Relaxed structures from a DFT study of interstitial Fe at the 30° Shockley partial in Ge (Fd-3m)

They can include metastable forms and reference structures, such as a clean host or a free molecule. Learned potentials proposed many of the starting structures, and made any amorphous part.

The defect in the dipole's cell (FeGe576, charge -1, net moment 3 μB), relaxed in r2SCAN:
577
Lattice="21.4749 -19.7064 0.976 20.3655 19.7064 -0.8394 0 0 16.0607" pbc="T T T"
Ge 12.512 9.422 -0.337
Ge 28.769 10.25 -0.28
Ge 17.223 6.141 -0.163
Ge 26.495 6.956 -0.187
Ge 19.524 9.414 -0.15
Ge 26.47 9.406 -0.199
Ge 14.853 10.232 -0.217
Ge 14.877 12.702 -0.194
Ge 21.944 2.857 -0.05
Ge 17.278 3.683 -0.093
Ge 24.248 3.68 -0.075
Ge 24.189 6.134 -0.135
Ge 19.545 6.955 -0.134
Ge 21.844 10.231 -0.146
Ge 21.85 12.69 -0.117
Ge 17.217 13.514 -0.126
Ge 24.166 13.511 -0.145
Ge 24.203 15.968 -0.079
Ge 17.276 15.976 -0.047
Ge 19.617 16.806 -0.024
Ge 19.744 -0.418 0.087
Ge 15.196 0.402 0.073
Ge 22.042 0.402 0.068
Ge 12.932 -0.432 0.153
Ge 12.968 -2.903 0.285
Ge 26.89 -2.852 0.275
Ge 29.331 -6.944 0.425
Ge 32.214 0.63 0.366
Ge 10.745 -6.306 0.458
Ge 31.664 -6.082 0.527
Ge 10.739 -3.899 0.457
Ge 31.679 -3.585 0.472
Ge 8.407 -7.026 0.583
Ge 6.139 -2.896 0.7
Ge 34.08 -2.876 0.832
Ge 6.201 -0.41 0.874
Ge 3.946 0.427 0.973
Ge 41.279 -0.427 1.121
Ge 34.357 -0.446 1.208
Ge 38.987 0.408 1.179
Ge 4.229 2.885 1.2
Ge 6.599 3.686 1.279
Ge 6.645 6.154 1.367
Ge 34.556 3.777 1.47
Ge 34.582 6.211 1.528
Ge 8.994 6.94 1.579
Ge 11.343 10.272 1.641
Ge 32.289 2.914 1.681
Ge 13.71 6.135 1.746
Ge 29.955 7.009 1.678
Ge 29.939 9.447 1.7
Ge 9.598 -0.656 1.792
Ge 11.432 2.809 1.752
Ge 13.752 3.669 1.831
Ge 27.667 6.142 1.807
Ge 16.039 6.956 1.827
Ge 16.027 9.419 1.805
Ge 25.313 10.223 1.818
Ge 25.311 12.673 1.843
Ge 18.458 2.859 1.939
Ge 25.426 2.862 1.932
Ge 20.771 3.677 1.945
Ge 27.725 3.686 1.863
Ge 20.713 6.133 1.883
Ge 23.026 6.951 1.873
Ge 23.001 9.405 1.858
Ge 18.357 10.234 1.853
Ge 18.372 12.695 1.884
Ge 20.699 13.515 1.9
Ge 25.54 0.406 2.034
Ge 20.75 15.974 1.974
Ge 23.074 16.804 1.954
Ge 16.285 -0.422 2.134
Ge 23.244 -0.418 2.07
Ge 30.336 -0.325 2.094
Ge 11.746 0.381 2.132
Ge 18.584 0.404 2.092
Ge 18.755 -16.823 2.189
Ge 21.079 -15.991 2.169
Ge 21.133 -13.53 2.245
Ge 21.069 -3.692 2.209
Ge 16.42 -2.879 2.224
Ge 23.381 -2.873 2.215
Ge 16.523 -12.687 2.297
Ge 23.46 -12.709 2.261
Ge 16.524 -10.238 2.327
Ge 23.48 -10.246 2.294
Ge 18.835 -9.42 2.289
Ge 25.81 -9.428 2.343
Ge 18.812 -6.966 2.277
Ge 25.806 -6.961 2.322
Ge 14.17 -6.168 2.344
Ge 21.124 -6.148 2.267
Ge 14.127 -3.714 2.29
Ge 28.11 -3.655 2.32
Ge 28.135 -6.128 2.403
Ge 9.58 -3.012 2.431
Ge 30.437 -2.785 2.411
Ge 30.49 -10.279 2.51
Ge 11.893 -9.465 2.453
Ge 11.88 -7.026 2.478
Ge 32.835 -6.947 2.574
Ge 7.252 -6.219 2.609
Ge 7.275 -3.78 2.652
Fe 32.57 0.595 2.666
Ge 35.186 -6.169 2.781
Ge 7.576 0.374 2.798
Ge 35.23 -3.704 2.861
Ge 37.59 -2.894 2.94
Ge 2.832 -0.43 2.974
Ge 0.55 0.414 3.035
Ge 37.794 -0.425 3.163
Ge 35.499 0.422 3.289
Ge 7.799 2.822 3.269
Ge 35.666 2.904 3.441
Ge 10.173 6.08 3.623
Ge 33.422 6.997 3.561
Ge 10.17 3.583 3.685
Ge 31.123 3.805 3.694
Ge 31.099 6.229 3.673
Ge 12.509 6.938 3.725
Ge 12.512 9.423 3.679
Ge 28.785 10.238 3.733
Ge 26.506 6.96 3.822
Ge 26.477 9.411 3.814
Ge 14.851 10.238 3.801
Ge 14.87 12.709 3.827
Ge 14.948 2.851 3.884
Ge 28.872 2.873 3.88
Ge 17.271 3.676 3.923
Ge 24.257 3.679 3.935
Ge 17.217 6.136 3.853
Ge 24.199 6.135 3.878
Ge 19.54 6.952 3.881
Ge 19.523 9.412 3.863
Ge 21.844 10.231 3.867
Ge 21.857 12.691 3.895
Ge 17.209 13.52 3.891
Ge 24.177 13.511 3.867
Ge 24.224 15.971 3.931
Ge 28.963 0.409 4.018
Ge 21.952 2.858 3.962
Ge 17.261 15.984 3.971
Ge 19.6 16.807 3.994
Ge 19.789 -0.418 4.092
Ge 26.679 -0.41 4.07
Ge 15.072 0.399 4.121
Ge 22.085 0.403 4.071
Ge 22.215 -16.819 4.168
Ge 17.618 -15.989 4.223
Ge 24.555 -15.988 4.192
Ge 17.592 -3.699 4.232
Ge 24.566 -3.695 4.246
Ge 19.895 -2.874 4.205
Ge 12.765 -0.458 4.23
Ge 17.66 -13.529 4.288
Ge 24.616 -13.527 4.272
Ge 19.977 -12.707 4.262
Ge 26.956 -12.715 4.339
Ge 19.989 -10.247 4.293
Ge 15.361 -9.43 4.346
Ge 22.31 -9.429 4.298
Ge 15.342 -6.979 4.339
Ge 22.293 -6.97 4.284
Ge 17.647 -6.154 4.286
Ge 24.615 -6.154 4.313
Ge 12.97 -2.906 4.306
Ge 26.881 -2.861 4.285
Ge 13.063 -10.277 4.428
Ge 26.984 -10.245 4.365
Ge 29.332 -6.945 4.44
Ge 29.322 -9.429 4.487
Ge 10.698 -6.176 4.481
Ge 31.669 -6.089 4.546
Ge 10.682 -3.714 4.488
Ge 31.679 -3.596 4.482
Ge 8.404 -7.023 4.599
Ge 6.183 -2.927 4.705
Ge 6.399 -0.46 4.82
Ge 34.066 -2.852 4.868
Ge 4.098 0.406 4.936
Ge 32.203 0.613 5.075
Ge 41.207 -0.426 5.152
Ge 38.914 0.414 5.219
Ge 4.252 2.875 5.202
Ge 34.364 -0.419 5.316
Ge 6.613 3.678 5.274
Ge 6.654 6.149 5.37
Ge 34.562 3.765 5.488
Ge 34.578 6.202 5.549
Ge 9 6.94 5.589
Ge 32.273 2.965 5.663
Ge 29.96 6.995 5.719
Ge 29.943 9.436 5.727
Ge 11.344 10.272 5.658
Ge 11.402 2.791 5.782
Ge 13.699 6.122 5.766
Ge 27.662 6.15 5.828
Ge 16.032 6.947 5.843
Ge 16.025 9.412 5.818
Ge 25.312 10.219 5.832
Ge 18.463 2.859 5.949
Ge 13.736 3.651 5.851
Ge 27.709 3.697 5.878
Ge 20.715 6.133 5.894
Ge 23.027 6.95 5.882
Ge 23 9.404 5.87
Ge 18.356 10.23 5.866
Ge 18.376 12.693 5.892
Ge 25.307 12.669 5.862
Ge 20.704 13.514 5.909
Ge 30.208 -0.378 6.035
Ge 25.416 2.862 5.954
Ge 20.774 3.677 5.955
Ge 20.759 15.974 5.978
Ge 23.084 16.806 5.958
Ge 16.32 -0.425 6.099
Ge 23.233 -0.42 6.106
Ge 18.608 0.404 6.074
Ge 25.528 0.405 6.075
Ge 18.743 -16.82 6.213
Ge 21.07 -15.989 6.19
Ge 21.066 -3.693 6.226
Ge 16.424 -2.881 6.23
Ge 23.377 -2.875 6.231
Ge 21.127 -13.529 6.262
Ge 16.52 -12.692 6.313
Ge 23.453 -12.706 6.279
Ge 16.521 -10.241 6.344
Ge 23.477 -10.245 6.31
Ge 18.832 -9.423 6.306
Ge 18.809 -6.968 6.297
Ge 25.8 -6.965 6.338
Ge 21.122 -6.15 6.285
Ge 14.133 -3.718 6.31
Ge 28.096 -3.67 6.333
Ge 11.574 0.355 6.255
Ge 11.893 -9.47 6.439
Ge 25.807 -9.429 6.36
Ge 11.883 -7.033 6.439
Ge 14.175 -6.173 6.351
Ge 28.13 -6.139 6.417
Ge 30.424 -2.813 6.416
Ge 30.492 -10.279 6.524
Ge 32.836 -6.948 6.593
Ge 7.245 -6.224 6.63
Ge 9.548 -3.002 6.579
Ge 7.253 -3.788 6.7
Ge 35.182 -6.156 6.804
Ge 35.221 -3.683 6.892
Ge 2.889 -0.424 6.924
Ge 7.396 0.412 6.919
Ge 37.586 -2.887 6.969
Ge 0.599 0.414 6.994
Ge 37.766 -0.42 7.238
Ge 9.53 -0.65 7.253
Ge 7.763 2.846 7.301
Ge 35.473 0.437 7.363
Ge 35.655 2.906 7.473
Ge 10.165 6.085 7.642
Ge 33.422 7.01 7.581
Ge 10.152 3.59 7.706
Ge 31.145 3.729 7.715
Ge 31.121 6.18 7.708
Ge 12.504 6.937 7.742
Ge 12.513 9.421 7.693
Ge 28.772 10.244 7.741
Ge 26.494 6.958 7.839
Ge 26.47 9.408 7.83
Ge 14.853 10.233 7.812
Ge 14.879 12.704 7.834
Ge 14.963 2.85 7.895
Ge 28.864 2.891 7.891
Ge 17.279 3.681 7.935
Ge 17.224 6.138 7.865
Ge 24.188 6.135 7.893
Ge 19.546 6.954 7.894
Ge 19.525 9.413 7.877
Ge 21.845 10.23 7.881
Ge 21.852 12.689 7.909
Ge 17.22 13.514 7.902
Ge 24.168 13.51 7.882
Ge 24.206 15.967 7.948
Ge 29.019 0.438 8.009
Ge 21.941 2.857 7.978
Ge 24.244 3.68 7.951
Ge 17.282 15.975 7.978
Ge 19.623 16.805 8.004
Ge 19.745 -0.419 8.114
Ge 26.727 -0.411 8.086
Ge 15.196 0.402 8.103
Ge 22.044 0.401 8.091
Ge 22.229 -16.82 8.174
Ge 17.609 -15.985 8.246
Ge 24.568 -15.992 8.195
Ge 17.584 -3.696 8.248
Ge 19.887 -2.874 8.221
Ge 12.932 -0.433 8.183
Ge 17.656 -13.527 8.308
Ge 24.622 -13.53 8.279
Ge 19.975 -12.706 8.28
Ge 26.962 -12.724 8.348
Ge 19.99 -10.248 8.309
Ge 22.31 -9.427 8.314
Ge 22.295 -6.968 8.299
Ge 17.637 -6.152 8.303
Ge 24.617 -6.151 8.328
Ge 24.564 -3.691 8.261
Ge 12.967 -2.904 8.315
Ge 26.884 -2.865 8.302
Ge 13.046 -10.25 8.446
Ge 26.985 -10.252 8.378
Ge 15.356 -9.432 8.363
Ge 15.331 -6.981 8.357
Ge 29.322 -9.433 8.502
Ge 29.326 -6.948 8.457
Ge 10.745 -6.307 8.487
Ge 10.739 -3.9 8.487
Ge 31.663 -3.597 8.504
Ge 8.408 -7.029 8.608
Ge 31.663 -6.092 8.561
Ge 6.141 -2.895 8.726
Ge 34.037 -2.829 8.9
Ge 6.205 -0.41 8.896
Ge 3.951 0.428 8.992
Ge 41.305 -0.429 9.14
Ge 39.025 0.412 9.198
Ge 4.231 2.886 9.228
Ge 6.6 3.687 9.309
Ge 34.257 -0.378 9.364
Ge 6.646 6.154 9.396
Ge 34.558 3.763 9.523
Ge 34.578 6.201 9.567
Ge 8.995 6.94 9.609
Ge 29.946 7.023 9.708
Ge 29.935 9.458 9.729
Ge 11.346 10.269 9.672
Ge 9.596 -0.655 9.82
Ge 11.432 2.808 9.782
Ge 32.25 3.003 9.754
Ge 13.711 6.133 9.776
Ge 27.659 6.154 9.84
Ge 16.031 9.413 9.83
Ge 25.312 10.224 9.847
Ge 13.753 3.668 9.861
Ge 27.705 3.701 9.901
Ge 20.712 6.134 9.912
Ge 16.041 6.951 9.855
Ge 23.025 6.951 9.901
Ge 23.001 9.406 9.887
Ge 18.359 10.23 9.881
Ge 18.378 12.691 9.909
Ge 25.311 12.675 9.872
Ge 20.704 13.512 9.928
Ge 18.458 2.859 9.969
Ge 25.412 2.866 9.964
Ge 20.771 3.677 9.974
Ge 20.759 15.97 10
Ge 23.08 16.803 9.981
Ge 23.231 -0.419 10.1
Ge 30.088 -0.386 10.074
Ge 18.585 0.404 10.121
Ge 25.521 0.409 10.065
Ge 18.764 -16.82 10.22
Ge 21.085 -15.988 10.199
Ge 21.065 -3.693 10.24
Ge 23.375 -2.874 10.246
Ge 16.285 -0.422 10.163
Ge 11.745 0.381 10.162
Ge 21.135 -13.529 10.274
Ge 16.519 -12.691 10.333
Ge 23.461 -12.709 10.291
Ge 23.479 -10.247 10.324
Ge 18.832 -9.423 10.32
Ge 18.809 -6.968 10.308
Ge 21.122 -6.149 10.298
Ge 14.127 -3.713 10.32
Ge 16.42 -2.878 10.254
Ge 16.521 -10.241 10.36
Ge 25.808 -9.432 10.373
Ge 25.797 -6.968 10.354
Ge 14.17 -6.168 10.374
Ge 28.126 -6.143 10.437
Ge 28.083 -3.677 10.355
Ge 30.405 -2.816 10.438
Ge 32.246 0.65 10.399
Ge 30.491 -10.279 10.541
Ge 11.892 -9.462 10.485
Ge 11.879 -7.024 10.508
Ge 9.579 -3.012 10.46
Ge 32.841 -6.951 10.604
Ge 7.252 -6.218 10.634
Ge 7.274 -3.779 10.679
Ge 35.192 -6.165 10.806
Ge 7.573 0.373 10.828
Ge 35.237 -3.696 10.887
Ge 37.609 -2.899 10.969
Ge 2.854 -0.431 10.996
Ge 0.58 0.414 11.052
Ge 37.892 -0.438 11.189
Ge 35.628 0.391 11.292
Ge 7.798 2.821 11.299
Ge 35.693 2.878 11.475
Ge 33.425 7.005 11.596
Ge 10.169 3.582 11.715
Ge 31.098 3.882 11.729
Ge 10.173 6.079 11.653
Ge 31.085 6.289 11.72
Ge 12.514 9.42 11.709
Ge 12.509 6.936 11.756
Ge 26.474 9.417 11.846
Ge 14.855 10.228 11.824
Ge 28.779 10.25 11.761
Ge 14.879 12.696 11.844
Ge 14.948 2.852 11.914
Ge 28.866 2.886 11.903
Ge 17.217 6.135 11.883
Ge 24.195 6.137 11.909
Ge 19.54 6.952 11.912
Ge 26.5 6.965 11.857
Ge 19.524 9.411 11.893
Ge 21.845 10.231 11.898
Ge 21.858 12.69 11.926
Ge 17.218 13.509 11.918
Ge 24.177 13.511 11.898
Ge 28.895 0.414 12.046
Ge 21.949 2.86 11.994
Ge 17.271 3.675 11.954
Ge 24.252 3.682 11.971
Ge 17.277 15.969 11.995
Ge 24.225 15.971 11.962
Ge 19.614 16.802 12.02
Ge 19.785 -0.417 12.122
Ge 26.628 -0.411 12.115
Ge 22.079 0.405 12.104
Ge 22.223 -16.818 12.196
Ge 24.56 -15.987 12.221
Ge 19.894 -2.872 12.237
Ge 15.072 0.399 12.151
Ge 17.63 -15.986 12.251
Ge 17.666 -13.528 12.32
Ge 24.619 -13.526 12.302
Ge 19.981 -12.705 12.292
Ge 19.99 -10.246 12.324
Ge 22.31 -9.428 12.328
Ge 22.291 -6.969 12.315
Ge 17.647 -6.152 12.317
Ge 24.612 -6.154 12.345
Ge 17.592 -3.698 12.262
Ge 24.558 -3.695 12.278
Ge 12.969 -2.904 12.337
Ge 26.872 -2.86 12.321
Ge 12.764 -0.457 12.26
Ge 26.958 -12.714 12.369
Ge 26.985 -10.244 12.396
Ge 15.363 -9.425 12.377
Ge 15.342 -6.975 12.37
Ge 13.064 -10.27 12.46
Ge 29.324 -9.429 12.519
Ge 29.333 -6.944 12.472
Ge 10.696 -6.172 12.511
Ge 10.681 -3.71 12.519
Ge 31.685 -3.595 12.513
Ge 8.4 -7.013 12.628
Ge 31.673 -6.09 12.571
Ge 6.184 -2.928 12.735
Ge 34.081 -2.856 12.897
Ge 6.399 -0.46 12.853
Ge 4.098 0.405 12.971
Ge 32.296 0.636 12.973
Ge 41.266 -0.432 13.173
Ge 38.997 0.412 13.229
Ge 4.253 2.875 13.234
Ge 34.452 -0.421 13.283
Ge 6.614 3.678 13.305
Ge 6.655 6.149 13.401
Ge 34.58 3.761 13.508
Ge 32.277 2.997 13.648
Ge 34.586 6.202 13.578
Ge 9 6.939 13.619
Ge 11.345 10.272 13.687
Ge 11.402 2.79 13.813
Ge 13.699 6.122 13.797
Ge 29.941 7.035 13.756
Ge 16.026 9.412 13.848
Ge 29.934 9.466 13.759
Ge 13.735 3.65 13.882
Ge 27.714 3.696 13.917
Ge 20.714 6.134 13.926
Ge 27.659 6.152 13.86
Ge 16.033 6.947 13.874
Ge 23.026 6.951 13.916
Ge 22.999 9.405 13.902
Ge 18.357 10.228 13.898
Ge 25.31 10.221 13.866
Ge 18.377 12.69 13.926
Ge 25.305 12.67 13.895
Ge 20.704 13.513 13.942
Ge 30.236 -0.349 13.992
Ge 18.462 2.86 13.982
Ge 25.418 2.865 13.987
Ge 20.773 3.678 13.989
Ge 20.759 15.973 14.012
Ge 23.085 16.806 13.991
Ge 16.32 -0.423 14.13
Ge 23.221 -0.418 14.142
Ge 18.608 0.406 14.107
Ge 25.511 0.409 14.124
Ge 18.759 -16.82 14.239
Ge 21.081 -15.985 14.219
Ge 21.133 -13.526 14.292
Ge 16.525 -12.688 14.341
Ge 23.459 -12.702 14.309
Ge 23.48 -10.24 14.34
Ge 18.834 -9.421 14.337
Ge 18.809 -6.966 14.328
Ge 21.122 -6.149 14.316
Ge 14.133 -3.715 14.341
Ge 21.065 -3.692 14.258
Ge 16.424 -2.879 14.261
Ge 23.376 -2.873 14.266
Ge 11.572 0.355 14.286
Ge 16.523 -10.238 14.374
Ge 25.811 -9.423 14.39
Ge 25.806 -6.957 14.368
Ge 14.175 -6.169 14.382
Ge 28.138 -6.125 14.448
Ge 28.105 -3.651 14.366
Ge 30.439 -2.791 14.44
Ge 11.892 -9.463 14.469
Ge 11.883 -7.027 14.469
Ge 30.493 -10.28 14.555
Ge 32.838 -6.948 14.622
Ge 9.547 -3.001 14.611
Ge 7.244 -6.223 14.663
Ge 7.252 -3.787 14.733
Ge 35.194 -6.182 14.818
Ge 35.246 -3.723 14.9
Ge 37.604 -2.9 14.985
Ge 2.892 -0.425 14.966
Ge 0.602 0.413 15.04
Ge 7.393 0.411 14.954
Ge 37.841 -0.435 15.209
Ge 9.528 -0.649 15.287
Ge 35.574 0.414 15.333
Ge 7.762 2.845 15.333
Ge 35.663 2.892 15.497
Ge 33.425 7.019 15.604
Ge 10.152 3.59 15.737
Ge 31.164 3.756 15.74
Ge 10.165 6.084 15.673
Ge 31.12 6.202 15.715
Ge 12.503 6.938 15.772
Ge 14.963 2.851 15.926
Ge 28.893 2.87 15.911
Ge 26.751 -0.399 16.113
Ge 29.076 0.412 16.071
Ge 22.23 -16.82 16.207
Ge 24.569 -15.992 16.227
Ge 17.613 -15.987 16.269
Ge 17.661 -13.528 16.334
Ge 24.623 -13.529 16.311
Ge 19.978 -12.706 16.309
Ge 19.992 -10.247 16.339
Ge 22.312 -9.426 16.345
Ge 22.298 -6.966 16.33
Ge 17.638 -6.149 16.333
Ge 17.585 -3.694 16.279
Ge 24.572 -3.688 16.292
Ge 19.888 -2.873 16.253
Ge 26.963 -12.723 16.379
Ge 26.986 -10.25 16.408
Ge 15.359 -9.427 16.392
Ge 15.333 -6.977 16.387
Ge 24.62 -6.148 16.359
Ge 13.05 -10.243 16.472
Ge 29.323 -9.43 16.532
